With HSE06, we obtain for NbPd$_2$Al intermetallic (P4/mmm, no. 123) a mean atomic volume of 15 Å³/atom.
With r²SCAN, we obtain for SrLi$_2$SiTe$_4$ (I222, no. 23) a mean atomic volume of 30 Å³/atom.
Calculations on the cesium rubidium tin oxide CsRbSn$_2$O$_3$ (R$\bar{3}$m, no. 166) (-2.4% biaxial strain in the (10-10) plane) with r²SCAN yield a mean atomic volume of 24 Å³/atom.
With HISS, we obtain for WPtAu intermetallic (P4/nmm, no. 129) a mean atomic volume of 16 Å³/atom.
With SevenNet-0 (machine-learned potential), we obtain for ZrRuNiSi2 (I-4m2) a mean atomic volume of 15 Å³/atom.
Calculations on W$_2$AlRh intermetallic (Pmm2, no. 25) with r²SCAN yield a mean atomic volume of 15 Å³/atom.
Calculations on AgRhCo4Al6 (I4/mmm) with PET-OMat-S (machine-learned potential) yield a mean atomic volume of 13 Å³/atom.
With PBEsol, we obtain for ordered HgS$_{0.8}$Te$_{0.2}$ (R3m, no. 160) a mean atomic volume of 27 Å³/atom.